RbMnO6I in P312, neutral O vacancy, 27-atom cell, from the pure elements by PBEsol => formation enthalpy 1.85 eV